Simulation summary

When the reaction O-H* + Ga(NMe2)3 → O-Ga(NMe2)2* + HNMe2 (first ligand exchange) on hydroxylated rutile SnO2(110), with 4.7 terminal OH and 4.7 bridging OH per nm² (1.29 nm² cell) is calculated with r2SCAN+rVV10 (remark: sensitive to the slab's thickness), the Ga-O bond length of the newly formed bond in the product is 1.83 Å.